{"formula": "In2AlAsSb2", "sg": "P3m1", "xc": "r2SCAN meta-GGA", "lattice parameter a [Å]": 4.441, "length of lattice vector c [Å]": 10.86, "calculated density [g cm⁻³]": 5.146, "mean nearest-neighbor separation [Å]": 2.645}
{"formula": "ordered Rb0.5K0.5CdAs", "sg": "C2/m", "xc": "GGA-PBEsol", "lattice parameter a [Å]": 7.797, "b lattice parameter [Å]": 4.527, "length of lattice vector c [Å]": 10.33, "calculated density [g cm⁻³]": 4.547, "mean nearest-neighbor separation [Å]": 2.954, "average distance from Rb to its 12 nearest neighbors [Å]": 3.735}
{"formula": "ScPtNiGa", "sg": "P-6m2", "xc": "r2SCAN meta-GGA", "lattice parameter a [Å]": 4.162, "length of lattice vector c [Å]": 8.388, "calculated density [g cm⁻³]": 9.725, "mean nearest-neighbor separation [Å]": 2.567}
{"formula": "Sc3InO6", "sg": "P-3m1", "xc": "HSE06 hybrid DFT", "lattice parameter a [Å]": 3.417, "length of lattice vector c [Å]": 12.34, "calculated density [g cm⁻³]": 4.603, "mean nearest-neighbor separation [Å]": 2.070}
{"formula": "Mg3Rh3Ge", "sg": "R-3m", "xc": "r2SCAN meta-GGA", "lattice parameter a [Å]": 8.457, "length of lattice vector c [Å]": 5.410, "calculated density [g cm⁻³]": 6.754, "mean nearest-neighbor separation [Å]": 2.602}
{"formula": "WInO4", "sg": "Cmmm", "case": "+2% biaxial strain in the (001) plane", "xc": "r2SCAN meta-GGA", "lattice parameter a [Å]": 6.904, "b lattice parameter [Å]": 7.137, "length of lattice vector c [Å]": 2.994, "calculated density [g cm⁻³]": 8.164, "mean nearest-neighbor separation [Å]": 1.989, "minimum first-shell coordination distance d_min of In [Å]": 2.151}
{"formula": "AgSnBi", "sg": "F-43m", "xc": "GGA-PBEsol", "lattice parameter a [Å]": 6.830, "calculated density [g cm⁻³]": 9.081, "mean nearest-neighbor separation [Å]": 2.957}
{"formula": "NbIr3", "sg": "Pm-3m", "measured": "a = 3.89 Å (L1_2), density 18.8 g/cm³ (L12)", "xc": "r2SCAN meta-GGA", "lattice parameter a [Å]": 3.899, "calculated density [g cm⁻³]": 18.75, "mean nearest-neighbor separation [Å]": 2.757}
{"formula": "Al2In2SnO8", "sg": "C2/m", "xc": "r2SCAN meta-GGA", "remark": "doubtful: two programs disagree under PBEsol", "lattice parameter a [Å]": 12.71}
{"formula": "KCuCl2", "sg": "I-42d", "case": "+0.75% biaxial strain in the (001) plane", "xc": "r2SCAN meta-GGA", "lattice parameter a [Å]": 7.169, "length of lattice vector c [Å]": 7.491, "calculated density [g cm⁻³]": 2.994, "mean nearest-neighbor separation [Å]": 2.540, "minimum first-shell coordination distance d_min of Cl [Å]": 2.336, "distance from chlorine to the furthest atom in its first coordination sphere [Å]": 2.336}
{"formula": "Ba2AgO3", "sg": "Immm", "xc": "r2SCAN meta-GGA", "lattice parameter a [Å]": 3.748, "b lattice parameter [Å]": 4.305, "length of lattice vector c [Å]": 13.52, "calculated density [g cm⁻³]": 6.555, "mean nearest-neighbor separation [Å]": 2.303}
{"formula": "Ag2In", "sg": "R3m", "xc": "r2SCAN meta-GGA", "lattice parameter a [Å]": 3.107, "length of lattice vector c [Å]": 20.87, "calculated density [g cm⁻³]": 9.441, "mean nearest-neighbor separation [Å]": 2.898}